monoclinic strontium bismuth gallium oxide SrBiGaO5 [C2/c] by r2SCAN => ω_LO,max 722 1/cm
rhombohedral As2TeSe2 [R3m] by r2SCAN and r2SCAN+rVV10 => ω_LO,max 236 1/cm
cubic dysprosium platinum antimonide DyPtSb [F-43m] by r2SCAN => ω_LO,max 154 1/cm
CaP [P-6m2] by r2SCAN => ω_LO,max 349 1/cm
Al2BiAs [I-42d] by r2SCAN and r2SCAN+rVV10 => ω_LO,max 360 1/cm
tetragonal copper oxide Cu2O [I41/amd] by r2SCAN => ω_LO,max 662 1/cm
cubic cesium potassium molybdenum fluoride Cs2KMoF6 [Fm-3m] by r2SCAN+U and HSE06 => ω_LO,max 516 1/cm
Zn2V3O8 [C2/m] by r2SCAN+U and HSE06 => ω_LO,max 825 1/cm
zinc-blende GaAs [F-43m] by r2SCAN => ω_LO,max 287 1/cm; vs measured: zone-centre LO phonon 292 cm⁻¹ (300 K, Raman)
pyrochlore Y2V2O7 by PBEsol+U => ω_LO,max 684 1/cm
hexagonal cesium potassium aluminum antimonide Cs6K3AlSb4 [P63/mmc] by r2SCAN and r2SCAN+rVV10 => ω_LO,max 305 1/cm
monoclinic strontium hafnium vanadium oxide SrHfVO5 [C2/c] by r2SCAN+U and HSE06 => ω_LO,max 838 1/cm
monoclinic Zn3Se2S [Cc] by r2SCAN => ω_LO,max 323 1/cm
CsNH2SO3 [P21/c] by r2SCAN => ω_LO,max 3443 1/cm
BaZn2Ti2O7 [Imm2] by r2SCAN => ω_LO,max 814 1/cm
rhombohedral lithium dysprosium selenide LiDySe2 [R-3m] by r2SCAN => ω_LO,max 314 1/cm